When Cs$_2$RhF$_4$Cl$_2$ (100) (I4/mmm, tetragonal) (13.8 Å film) is calculated with BEEF-vdW, the total magnetic moment per atom is 0.1 μB/atom.
We ran r²SCAN+rVV10 on Ru$_2$Co$_3$ (110) (Immm, orthorhombic) (8.4 Å film) and found that its total magnetic moment per atom is 1.2 μB/atom.
We ran HSEsol on the (001) surface of YRuO3 (Pnma) (5.1 Å film) and found that its total magnetic moment per atom is 0.6 μB/atom.
We ran HSE06 hybrid DFT on CoCu$_3$ (010) (C2/m, monoclinic) (6.1 Å film) and found that its total magnetic moment per atom is 0.5 μB/atom.
When Rh3Cu3Ni2 (Amm2) is calculated with DFT (PBEsol) (remark: doubtful), the total magnetic moment per atom is 0.1 μB/atom.
We ran r2SCAN meta-GGA on U$_2$Rh$_2$In (100) (P4/mbm, tetragonal) (3.8 Å film) and found that its total magnetic moment per atom is 0.9 μB/atom.
We ran r2SCAN meta-GGA on VGe$_2$O$_6$ (001) (C2/c, monoclinic) (10.4 Å film) and found that its total magnetic moment per atom is 0.1 μB/atom.
We ran r²SCAN+D3(BJ) on Cu2MoCl6 (R-3) and found that its total magnetic moment per atom is 0.2 μB/atom.